Task: estimate the r2SCAN meta-GGA result for Mg10Zn10W6ON24Te [P3, no. 143].
Answer: volume 12.9 Å³ per atom